First-principles data

formula & symmetry & functional & maximum integrated spin magnetization within an atomic sphere [Bohr magnetons] \\
\hline
AuNi2FeN & P4/mmm & r2SCAN meta-GGA & 2.74 \\
NpCr2Na2S6 & C2/m & r2SCAN meta-GGA & 2.91 \\